We ran r²SCAN on a Zn atom (bonded to 4 O; 3.61 Å from the defect) at an O vacancy (charge +2; the missing O was bonded to 1 In and 2 Ga; nearest metals Ga at 1.9 Å, Ga at 2.2 Å, In at 2.3 Å, Zn at 2.8 Å and Zn at 2.9 Å) in InGaZnO4 in the amorphous phase (remark: such values missed their lab check; a learned potential made the glass) and found that its ⁶⁷Zn quadrupolar coupling constant C_Q is 23.4 MHz and its asymmetry parameter η of the electric field gradient tensor is 0.61. We ran LAK on r2SCAN geometries on a Zn atom (bonded to 4 O at 1.92 to 2.08 Å) in amorphous In-Ga-Zn oxide (In:Ga:Zn = 1:1:4) (defect-free, quenched sample 4) (remark: such values missed their lab check; a learned potential made the glass) and found that its ⁶⁷Zn quadrupolar coupling constant C_Q is 21.2 MHz. We ran r²SCAN on a Zn atom (bonded to 4 O; 3.28 Å from the defect) at interstitial H (charge -1; as H on metal; nearest metals Ga at 1.5 Å, Ga at 2.0 Å, Ga at 3.2 Å, Zn at 3.3 Å and Ga at 3.6 Å) in amorphous Ga-Zn oxide (Ga:Zn = 5:1) (remark: such values missed their lab check; a learned potential made the glass; usually not the lowest form at this charge; includes a lasting rearrangement of the glass) and found that its ⁶⁷Zn quadrupolar coupling constant C_Q is -13.7 MHz and its asymmetry parameter η of the electric field gradient tensor is 0.44. When a Zn atom (bonded to 4 O; 3.17 Å from the defect) at an O vacancy holding one H (charge +1; as H on metal; the missing O was bonded to 1 In and 2 Ga; nearest metals Ga at 1.8 Å, In at 2.0 Å, Ga at 2.7 Å, Zn at 3.2 Å and In at 3.3 Å) in amorphous indium gallium zinc oxide with an atomic ratio of In:Ga:Zn = 2:1:1 is calculated with HSE06 on r2SCAN geometries (remark: such values missed their lab check; a learned potential made the glass; the sign means little, as η is near 1), the ⁶⁷Zn quadrupolar coupling constant C_Q is -26.2 MHz. When a Zn atom (bonded to 4 O at 1.91 to 2.05 Å) in amorphous indium gallium zinc oxide with an atomic ratio of In:Ga:Zn = 4:2:3 (defect-free, quenched sample 1) is calculated with HSE06 on r2SCAN geometries (remark: such values missed their lab check; a learned potential made the glass), the ⁶⁷Zn quadrupolar coupling constant C_Q is -13.5 MHz. When a Zn atom (bonded to 4 O; 3.78 Å from the defect) at an O vacancy (charge 0; the missing O was bonded to 2 Ga and 1 Zn; nearest metals Ga at 1.4 Å, Ga at 1.7 Å, Zn at 2.0 Å, Zn at 3.0 Å and In at 3.2 Å) in amorphous indium gallium zinc oxide with an atomic ratio of In:Ga:Zn = 2:1:2 is calculated with r²SCAN (remark: such values missed their lab check; a learned potential made the glass), the ⁶⁷Zn quadrupolar coupling constant C_Q is 15.9 MHz and the asymmetry parameter η of the electric field gradient tensor is 0.56. When a Zn atom (bonded to 3 O; to 4 O without the defect; 3.19 Å from the defect) at an O vacancy (charge +2; the missing O was bonded to 1 In, 1 Ga and 1 Zn; nearest metals Zn at 2.4 Å, Ga at 2.7 Å, In at 2.8 Å, Zn at 3.2 Å and Zn at 3.3 Å) in amorphous indium gallium zinc oxide with an atomic ratio of In:Ga:Zn = 5:1:6 is calculated with r²SCAN (remark: such values missed their lab check; a learned potential made the glass), the ⁶⁷Zn quadrupolar coupling constant C_Q is 56.6 MHz and the asymmetry parameter η of the electric field gradient tensor is 0.42. When a Zn atom (neighbours O at 1.87, 1.87 and 2.07 Å; H at 1.81 Å; nearest metal In at 2.93 Å; 1.81 Å from the defect) at an O vacancy holding one H (charge +1; as H on metal; the missing O was bonded to 3 In and 1 Zn; nearest metals Zn at 1.9 Å, In at 2.2 Å, In at 2.3 Å, In at 2.7 Å and Zn at 3.6 Å) in amorphous In-Ga-Zn oxide (In:Ga:Zn = 1:1:2) is calculated with HSE06 on r2SCAN geometries (remark: such values missed their lab check; a learned potential made the glass; includes a lasting rearrangement of the glass), the ⁶⁷Zn quadrupolar coupling constant C_Q is -42.1 MHz and the asymmetry parameter η of the electric field gradient tensor is 0.71. When a Zn atom (neighbours O at 1.97, 2.04, 2.06 and 2.25 Å; H at 1.66 Å; nearest metal Zn at 2.98 Å; 1.66 Å from the defect) at interstitial H (charge -1; as H on metal; nearest metals Zn at 1.7 Å, Ga at 1.7 Å, Zn at 2.8 Å, Zn at 2.9 Å and Ga at 3.1 Å) in amorphous In-Ga-Zn oxide (In:Ga:Zn = 5:1:3) is calculated with LAK on r2SCAN geometries (remark: such values missed their lab check; a learned potential made the glass; usually not the lowest form at this charge; includes a lasting rearrangement of the glass), the ⁶⁷Zn quadrupolar coupling constant C_Q is -13.9 MHz and the asymmetry parameter η of the electric field gradient tensor is 0.72. When a Zn atom (bonded to 4 O at 1.93 to 2.02 Å) in Ga-Zn-O in the amorphous phase (Ga:Zn at. ratio 1:2) (defect-free, quenched sample 1) is calculated with r²SCAN (remark: such values missed their lab check; a learned potential made the glass), the ⁶⁷Zn quadrupolar coupling constant C_Q is 15.9 MHz and the asymmetry parameter η of the electric field gradient tensor is 0.34. We ran r²SCAN on a Zn atom (bonded to 4 O at 1.93 to 2.04 Å) in Ga-Zn-O in the amorphous phase (Ga:Zn at. ratio 1:5) (defect-free, quenched sample 1) (remark: such values missed their lab check; a learned potential made the glass) and found that its ⁶⁷Zn quadrupolar coupling constant C_Q is 20.6 MHz and its asymmetry parameter η of the electric field gradient tensor is 0.51. When a Zn atom (bonded to 4 O; 3.12 Å from the defect) at an O vacancy (charge +2; the missing O was bonded to 1 Ga and 3 Zn; nearest metals Zn at 1.9 Å, Zn at 2.4 Å, Ga at 2.8 Å, Zn at 3.0 Å and Zn at 3.1 Å) in amorphous indium gallium zinc oxide with an atomic ratio of In:Ga:Zn = 1:3:6 is calculated with HSE06 on r2SCAN geometries (remark: such values missed their lab check; a learned potential made the glass), the ⁶⁷Zn quadrupolar coupling constant C_Q is 25.3 MHz. We ran HSE06 on r2SCAN geometries on a Zn atom (bonded to 5 O; to 4 O without the defect; 3.77 Å from the defect) at an O vacancy (charge 0; the missing O was bonded to 2 In and 2 Zn; nearest metals Zn at 1.6 Å, In at 1.7 Å, In at 2.4 Å, Zn at 2.4 Å and Zn at 3.7 Å) in amorphous In-Ga-Zn oxide (In:Ga:Zn = 2:1:3) (remark: such values missed their lab check; a learned potential made the glass) and found that its ⁶⁷Zn quadrupolar coupling constant C_Q is -17.7 MHz. When a Zn atom (bonded to 5 O at 2.02 to 2.43 Å) in amorphous In-Ga-Zn oxide (In:Ga:Zn = 1:3:2) (defect-free, quenched sample 7) is calculated with r2SCAN with semicore states (remark: such values missed their lab check; a learned potential made the glass), the ⁶⁷Zn quadrupolar coupling constant C_Q is -16.3 MHz. We ran LAK on r2SCAN geometries on a Zn atom (with a share of the trapped electrons; neighbours O at 1.93, 1.94 and 2.04 Å; nearest metal In at 2.82 Å; 1.92 Å from the defect) at an O vacancy (charge 0; the missing O was bonded to 3 In and 1 Zn; nearest metals Zn at 1.9 Å, In at 2.1 Å, In at 2.2 Å, In at 2.7 Å and Zn at 3.3 Å) in In-Zn-O in the amorphous phase (In:Zn at. ratio 1:1) (remark: such values missed their lab check; a learned potential made the glass; the structure isn't a minimum in HSE06; it may ionize in a larger cell) and found that its ⁶⁷Zn quadrupolar coupling constant C_Q is 29.4 MHz and its asymmetry parameter η of the electric field gradient tensor is 0.40. When a Zn atom (bonded to 5 O; to 4 O without the defect; 3.38 Å from the defect) at an O vacancy (charge +2; the missing O was bonded to 1 In and 3 Zn; nearest metals Zn at 2.0 Å, Zn at 2.3 Å, In at 2.6 Å, Zn at 2.7 Å and Zn at 3.3 Å) in In-Zn-O in the amorphous phase (In:Zn at. ratio 1:3) is calculated with LAK on r2SCAN geometries (remark: such values missed their lab check; a learned potential made the glass), the ⁶⁷Zn quadrupolar coupling constant C_Q is 19.4 MHz. We ran r²SCAN on a Zn atom (bonded to 5 O; 2.44 Å from the defect) at an O vacancy holding one H (charge +1; as H on metal; the missing O was bonded to 2 In, 1 Ga and 1 Zn; nearest metals In at 2.1 Å, Ga at 2.1 Å, In at 2.2 Å, Zn at 2.4 Å and Zn at 3.4 Å) in amorphous indium gallium zinc oxide with an atomic ratio of In:Ga:Zn = 4:1:1 (remark: such values missed their lab check; a learned potential made the glass) and found that its ⁶⁷Zn quadrupolar coupling constant C_Q is -36.7 MHz and its asymmetry parameter η of the electric field gradient tensor is 0.77. When a Zn atom (with a share of the trapped electrons; neighbours O at 1.91 and 1.93 Å; nearest metal In at 2.57 Å; 4.62 Å from the defect) at interstitial H (charge -1; as a hydroxyl; nearest metals In at 2.6 Å, Ga at 2.6 Å, Ga at 2.8 Å, In at 2.8 Å and In at 3.1 Å) in amorphous In-Ga-Zn oxide (In:Ga:Zn = 10:1:1) is calculated with r²SCAN (remark: such values missed their lab check; a learned potential made the glass; it may ionize in a larger cell; metals trap two of the electrons, and in HSE06 such forms are almost never as stable as charge +1; includes a lasting rearrangement of the glass), the ⁶⁷Zn quadrupolar coupling constant C_Q is 43.9 MHz and the asymmetry parameter η of the electric field gradient tensor is 0.37. When a Zn atom (bonded to 4 O at 1.93 to 2.05 Å) in amorphous indium gallium zinc oxide with an atomic ratio of In:Ga:Zn = 2:3:1 (defect-free, quenched sample 2) is calculated with r²SCAN (remark: such values missed their lab check; a learned potential made the glass), the ⁶⁷Zn quadrupolar coupling constant C_Q is 22.4 MHz and the asymmetry parameter η of the electric field gradient tensor is 0.35. When a Zn atom (bonded to 5 O at 2.00 to 2.18 Å) in In-Zn-O in the amorphous phase (In:Zn at. ratio 1:5) (defect-free, quenched sample 2) is calculated with LAK on r2SCAN geometries (remark: such values missed their lab check; a learned potential made the glass), the ⁶⁷Zn quadrupolar coupling constant C_Q is 17.6 MHz.